RPBE//rev-vdW-DF2 predicts that CH3CH(CH3)NCHCHNC(CH2)CH3 adsorbed on Al/Co-terminated CoAl(110) (remark: the same calculation in rev-vdW-DF2 missed its lab check on binding energies) has a Gibbs adsorption energy within the harmonic approximation at 200 °C and 10 Pa of 0.24 eV, a Gibbs adsorption energy within the harmonic approximation at 300 °C and 10 Pa of 0.59 eV and a Gibbs adsorption energy within the harmonic approximation at 400 °C and 10 Pa of 0.94 eV.
HSE06 predicts that interstitial carbon paired with gallium on a lattice site in Si (charge 0, spin 1/2, about C2v symmetry, nucleus: Si with 4 Si at 2.33 to 2.36 Å, 3.23 Å from the atom with the most spin, mean of 4 alike) (remark: the isotropic part lacks core polarization) has an isotropic ²⁹Si hyperfine parameter A_iso of -35.9 MHz and an anisotropic HF interaction constant b for ²⁹Si (defined by A∥ = a + 2b) of -4.11 MHz.
r2SCAN predicts that a Zn atom (bonded to 4 O; 3.54 Å from the defect) at interstitial H (charge -1; as H on metal; nearest metals Zn at 1.6 Å, Ga at 1.7 Å, Zn at 3.0 Å, Zn at 3.2 Å and Ga at 3.3 Å) in amorphous InGaZnO4 (remark: not checked against measurements; a learned potential made the glass; usually not the lowest form at this charge; without the cell's charged background, about 0.2 eV higher per unit of positive charge; with the core hole its sign may differ) has an initial-state ΔBE(Zn 1s) vs. the Zn mean in the defect-free film of 0.04 eV and an initial-state Zn 1s core-level binding energy shift relative to the same atom in the defect-free structure of 0.03 eV.
ωB97M-V//ωB97X-D3(BJ) gives the gas-phase dissociative electron attachment e⁻ + PMe → P + CH3⁻ (remark: not checked against measurements) a reaction threshold energy from thermochemistry at 0 K of 2.74 eV.
r2SCAN (VASP) predicts that interstitial N at the coherent twin boundary on (111) in Al (space group Fm-3m) has a Bader charge of N at the lowest-energy site in the fault of -2.5 e, a distance from N to its nearest Al neighbour at the most energetically favourable site in the fault of 1.851 Å, a Q_Bader(N), far from the fault of -2.5 e, a distance from N to its nearest Al neighbor in the bulk-like region far from the fault of 1.849 Å and a ΔV_rel at a site remote from the fault plane of 11.6 Å^3.
rev-vdW-DF2 gives RhCl(CO)2_ad on the RhAl(110) facet terminated by both Al and Rh and already bearing H adatoms at an areal density of 11.9 nm⁻² (lateral cell area: 1.01 nm²) a nearest surface Al distance from adsorbate Rh of 2.49 Å, a nearest-neighbor distance from adsorbate Rh to surface Rh of 2.81 Å, a nearest surface Rh distance from adsorbate C of 2.02 Å, a nearest surface Al distance from adsorbate Cl of 2.34 Å, a longest Rh-C bond length in the adsorbate of 2.01 Å and a longest C-O bond length in the adsorbate of 1.19 Å.
r2SCAN gives Y on Si's site in zinc-blende SiGe (space group F-43m) (an ordered alloy, in its lowest form at each charge) (remark: not checked against measurements) a relaxation volume in charge state 0 of 17.6 Å^3, a strain derivative of the formation energy in charge state 0 under tensile biaxial strain in the (001) plane of -121 meV/%, a strain derivative of the defect formation energy for uniaxial stress along [110] (tensile strain positive), charge state 0, minimum over defect orientations of -59 meV/% and a strain sensitivity of the defect formation energy under [110] uniaxial tensile stress, signed maximum over orientations (q = 0) of -57 meV/%.
rev-vdW-DF2 predicts that the decomposition of AlH(CH3)2* to Al(CH3)2* + H* over Al/Ni-terminated NiAl(110) in the presence of coadsorbed CO (8.5 nm⁻²) (lateral cell area: 0.94 nm²) (remark: this method puts whole depositions too far uphill; the products may have a lower form, or attract) has a reaction energy with each species adsorbed separately of -0.21 eV.
scalar-relativistic r2SCAN gives an isolated He⁰–Sn⁰ atom pair (putative electronic ground state) an E(HOMO) at a distance of 0.1 Å of -5.79 eV, an E(HOMO) at a distance of 0.125 Å of -5.83 eV, an E(HOMO) at a distance of 0.15 Å of -5.84 eV, an E(HOMO) at a distance of 0.2 Å of -5.91 eV, an E(HOMO) at a distance of 0.25 Å of -6.17 eV and an E(HOMO) at a distance of 0.3 Å of -6.32 eV.
RPBE on rescaled rev-vdW-DF2 geometries gives the In_Ni substitutional defect 0.7 Å beneath the Ni-terminated (100) surface of δ-Ni2Si (c > a > b cell setting, In does not stay on the site when relaxed) (remark: the same calculation in rev-vdW-DF2 missed its lab check on pure metals; reference state: a host atom moved far off its site) an energy of segregation from the corresponding site 3.8 Å deep to this site (negative if favorable) of -2.52 eV.
r2SCAN-D4//ωB97X-D3(BJ) predicts that the gas-phase dissociation Al(nPr)Cl2 → Al(nPr)Cl + Cl (remark: not checked against measurements) has a bond dissociation energy at 0 K of 5.01 eV.
r2SCAN gives cation-codoped polar orthorhombic ZrO2 containing Ca (3.12% of cation sites) and Mo (3.12% of cation sites) (no applied stress, one SQS realization with cell contents Zr30CaMoO64) an εr^S (static, mean) of 28.2, an εa at fixed strain (static, long axis) of 22.7, a low-frequency dielectric constant along [010], clamped cell of 30.0 and a clamped static relative permittivity along the polar axis c of 31.8.